First-principles data

formula, case, functional, remark, result
3C-SiC (space group F-43m) doped with 1.5×10²¹ cm⁻³ Bi occupying 3.12% of the C sites, "periodic charge-neutral doping, pristine r2SCAN lattice constants, SOC not included", HSE06 on r2SCAN geometries, not checked against measurements; the valence band edge is ill-defined, mean energy of the Bi p level in the valence band (above the valence band edge) -0.13 eV; bottom of the Bi p level in the valence band (above the valence band edge) -0.13 eV; top of the Bi p level in the valence band (above the valence band edge) -0.13 eV; filling of the Bi p level in the valence band 100 %; share on Bi of the Bi p level in the valence band 34 %
amorphous SiO2 with 4.1 OH/nm², "reaction O-H* + Ru(EtCp)2 → O-Ru(EtCp)* + EtCpH (Ru(EtCp)2 = bis(ethylcyclopentadienyl)ruthenium) at a full inhibitor layer of (diethylamino)trimethylsilane (bound by SiMe3(NEt2) + H* → SiC3H9* + C4H11N; 2.8 per nm²), less one molecule per cell,, 1.45 nm² surface unit cell, gas-phase pressure of 10 Pa", transition-state theory on r2SCAN+rVV10, not checked against measurements; one patch of a glass that a learned potential made; the slab has a lower form; with estimated vibrations, "log10(net TOF / s⁻¹) at 150 °C, without competing reactions -22.5; log10(net TOF / s⁻¹) at 250 °C, without competing reactions -18.8; log10(net TOF / s⁻¹) at 350 °C, without competing reactions -16.2"
amorphous-phase InGaZnO4, "O atom (neighbours Zn at 1.85 Å (which has 4 O), In at 2.01 Å (5 O), In at 2.08 Å (5 O)), quenched sample no. 4, free of defects, convolved with a 1 eV broadening function, energies calibrated on the observed peak of ZnO", r2SCAN with half a core hole, such values missed their lab check; a learned potential made the glass, "O K-edge absorption onset at a cross section of 0.25 Mb 531.53 eV; spectral centroid Ec of the oxygen K-edge absorption in the range 528 to 548 eV 538.96 eV; photon energy of the 1st of 4 absorption maxima at the oxygen K edge 534.7 eV; O K-edge absorption peak energy (2nd of 4 peaks) 537.4 eV; E_peak (O K-edge absorption, peak 3 of 4) 542.8 eV; position of the 4th of 4 absorption peaks at the O K edge 547.2 eV"
N diffusing outward at the Ru(0001) surface, "N coverage 5.2 nm⁻² (3 per cell), least strongly bound atom, lowest-energy site at depth 2.15–4.3 Å → lowest-energy subsurface site at depth ≤ 2.15 Å, others stay on the surface", rev-vdW-DF2, not checked against measurements, overall activation energy (no ZPE) 1.36 eV; ΔE_ZPE (transition state minus initial state) 0 eV; pre-exp. factor (300 °C) 5.8e+12 s⁻¹
surface step MoOF4* + Zn* → MoOF3* + ZnF* on the (110) face of molybdenum, -, harmonic transition-state theory on RPBE//rev-vdW-DF2, "only an estimate, as no saddle converged; further bonds break past the saddle", "log10 of the forward rate constant in s⁻¹ at 200 °C, per site at unit coverages 8.5; log10 of the forward rate constant in s⁻¹ at 300 °C, per site at unit coverages 9.5; log10 of the forward rate constant in s⁻¹ at 400 °C, per site at unit coverages 10.2; log10 of the reverse rate constant in s⁻¹ at 300 °C, per site at unit coverages 3.8"
"O atom transfer from adsorbed CH3C(O)CHC(C)O to the Si-terminated CoSi2(111) surface, leaving CH3C(O)CHCC*", -, harmonic transition-state theory on optB88-vdW//rev-vdW-DF2, the same calculation in rev-vdW-DF2 missed its lab check on barriers; the surface itself rearranges, "base-10 logarithm of the forward reaction rate constant in s⁻¹ at 200 °C 4.6; base-10 logarithm of the forward reaction rate constant in s⁻¹ at 300 °C 6.1; base-10 logarithm of the forward reaction rate constant in s⁻¹ at 400 °C 7.1; log10 of the reverse rate constant in s⁻¹ at 300 °C, per site at unit coverages 7.8"
baddeleyite-type hafnium(IV) oxide, "C–Si defect pair (C(O)–Si(Hf)), energetically preferred configuration in each charge state", DFT-HSE06, its two charges lie on unlike sites or axes; not checked against measurements, "(+2/−2) CTL above the VBM 3.43 eV; dε(+2/-2)/dP, referenced to the VBM 11 meV/GPa; d(EC − ET)/dp, +2/-2 level -10 meV/GPa"